Calculated properties

CaPbZrTiO$_{6}$ in Pm by GGA-PBEsol (remark: doubtful) => average electron effective mass 0.97 m0